DFT results

According to HISS, PbClBr(110) surface [Pnma] (7.8 Å slab) has a calculated band gap of 4.56 eV.
At the rSCAN level, Zr3Pd4SbPAs2 [Fmm2] shows a mean electron mass of 0.37 m_e.
According to OFR2, Ca substituting for Ba (site 1 of 2) in Ba3W2O9 [R-3m] (1 in 12) (remark: doubtful: it includes the strain energy of another functional's geometry) has a substitution energy of 0.64 eV.
At the PBEsol level, a sulfur atom occupying an oxygen lattice site in SrCu2O4 [I41/a] (1 in every 16 substituted) shows a substitution energy of 2.04 eV.
According to PBEsol, Be25As2Te27 [Imm2] (small pair separation) (remark: doubtful) has an interaction energy of the pair (negative for attraction) of -1.564 eV.
According to HISS+SOC, antimony thiophosphate(110) surface [C2221] (5.4 Å slab) has an ionization energy of 6.99 eV.
At the PBEsol level, MnFe3Ni [R3m] (remark: doubtful) shows a lattice constant a of 2.424 Å, a lattice constant c of 30.00 Å, a density of 9.177 g/cm³, a mean distance to the nearest neighbour of 2.398 Å and a mean distance from Ni to its 12 nearest neighbours of 2.452 Å.
At the PBEsol level, Co2NiAl(100) surface [I-4m2] (7.3 Å slab) shows a mean distance to the nearest neighbour of 2.390 Å, a distance between the film's outermost nuclei of 5.519 Å and a shortest distance between two atoms of 2.359 Å.
At the MACE-MPA-0 (machine-learned potential) level, Ti3Si [Pm-3n] shows an energy of formation of -0.49 eV/atom.
At the PBEsol level, a sulfur atom occupying a fluorine lattice site (site 2 of 3) in Pd2F5 [P-1] (1 in every 20 substituted) shows a lattice constant a of 5.033 Å, a lattice constant b of 5.937 Å, a lattice constant c of 7.054 Å, a mean distance from the doped site to its 2 nearest neighbours of 2.154 Å and a change in volume per atom of 1.297 %.
According to r2SCAN+rVV10, a ruthenium atom occupying a tungsten lattice site in scheelite-type barium tungstate (1 in every 8 substituted) has a net spin moment of the cell of 2 μB and a largest spin moment on one atom of 0.927 μB.
At the r2SCAN level, a zinc atom occupying a silicon lattice site in Mn5Si3-type Zr5Si3 (1 in every 12 substituted) shows a density of states within about 0.4 eV of the Fermi level of 0.499 states/eV per atom.